DFT results

## SnAu2MgS4 [I-42m]
HSE06 results
theoretical smallest direct gap: 0.57 eV

## BaNbO2N [Ima2]
HSE06 results
theoretical smallest direct gap: 1.02 eV
ρ: 6.65 g/cm^3
energy above the convex hull of competing phases: 36 meV per atom

## AgCuNa4Sb2 [C2/m]
HSE06 results
theoretical smallest direct gap: 1.21 eV

## FeKSeS [C2]
HSE06 results
theoretical smallest direct gap: 2.40 eV

## AlNaS2 [R-3m]
HSE06 results
theoretical smallest direct gap: 4.11 eV

## ScBaTlBr6 [P-1]
HSE06 results
theoretical smallest direct gap: 4.18 eV

## NiLi2F4 [Imma]
r²SCAN+U results
theoretical smallest direct gap: 5.33 eV

## PdRb2O2 [I4/mmm]
HSE06 results
theoretical smallest direct gap: 1.83 eV

## ScSbS3 [Pnma]
HSE06 results
theoretical smallest direct gap: 2.25 eV

## Sb2IBrF4 [Pm]
HSE06 results
theoretical smallest direct gap: 4.21 eV

## InBaLiAs2 [I-4m2]
HSE06 results
theoretical smallest direct gap: 0.91 eV
ρ: 5.41 g/cm^3
energy above the convex hull of competing phases: -44 meV per atom

## Be2K2TeS4 [C2/m]
HSE06 results
theoretical smallest direct gap: 2.65 eV

## KTaB2O6 [R-3]
HSE06 results
theoretical smallest direct gap: 5.17 eV
ρ: 4.37 g/cm^3
energy above the convex hull of competing phases: 10 meV per atom

## UBaO2Br6 [P2_1]
HSE06 results
theoretical smallest direct gap: 2.96 eV

## ZnK2OS [Ima2]
HSE06 results
theoretical smallest direct gap: 3.60 eV

## ZnNdSbO [P4/nmm]
HSE06 results
remark: 4f levels left out
theoretical smallest direct gap: 0.76 eV